According to HSE, a Si vacancy with added H near the interface of SiO2 on Si0.75Ge0.25(001) strained to Si (0.9 Å into the Si0.75Ge0.25 from interface 1) (remark: one site in one model; shallow levels aren't counted; the passivant doesn't stay bonded at the defect; the defect moves or rebonds away from this site; includes a wider rearrangement of the stack) has an equilibrium charge state with E_F = E_VBM of Si0.75Ge0.25 of 0.00 e and a q(E_F = E_CBM), Si0.75Ge0.25 of -1 e.
According to HISS, Pt at the Si site with added H near the interface of a HfO2/SiO2 bilayer on Si0.75Ge0.25(001) strained to match Si (3.1 Å inside Si0.75Ge0.25 from interface 1, the top Si0.75Ge0.25 (001) surface capped by SiO2) (remark: one site in one model; shallow levels aren't counted) has an equilibrium charge state with E_F = E_VBM of Si0.75Ge0.25 of 1 e and a q(E_F = E_CBM), Si0.75Ge0.25 of -1 e.